## freestanding (001)-oriented tetragonal Hf0.5Zr0.5O2 (P42/nmc) thin film with a thickness of 6 cation layers, bare slab biaxially strained by -3%, Hf and Zr on alternating cation planes, indices based on a 3.6 × 3.6 × 5.2 Å unit cell
HSE06 on r2SCAN+rVV10 geometries results
remark: not checked against measurements
surface energy (mean of both faces, relative to the equally strained crystal): 1.2 J/m2
energy relative to the bulk monoclinic (P21/c) phase without strain: 539.1 meV per cation
energy of the equally strained crystal that it was cut from relative to the bulk monoclinic (P21/c) phase without strain: 236.6 meV per cation
magnitude of the difference between its faces' vacuum levels: 0.00 eV